First-principles data

According to optB88-vdW//rev-vdW-DF2, SiH-covered Ru(0001) (lateral cell area: 1.02 nm²) has an average formation energy per adsorbate at a coverage of 14.7 nm⁻², relative to gas-phase SiH4 and H2 of -0.97 eV and an average formation energy per adsorbate at a coverage of 15.7 nm⁻², relative to gas-phase SiH4 and H2 of -0.81 eV.
At the optB88-vdW//rev-vdW-DF2 level, an adlayer of Cp on Si-terminated tetragonal MoSi2(112) (lateral cell area: 1.65 nm²) (remark: not checked against measurements; the surface itself rearranges; a forced packing, past saturation) shows an average formation energy per adsorbate at a coverage of 6.1 nm⁻², relative to gas-phase CH4 and H2 of 6.10 eV.
At the rev-vdW-DF2 level, the NH2* adlayer on Si–Ti-terminated C54-TiSi2(131) (cell axes a < b < c) (lateral cell area: 1.11 nm²) (remark: not checked against measurements; lies above a mixture of thinner and denser layers in rev-vdW-DF2) shows an average formation energy per adsorbate at a coverage of 12.7 nm⁻², relative to gas-phase NH3 and H2 of -0.37 eV.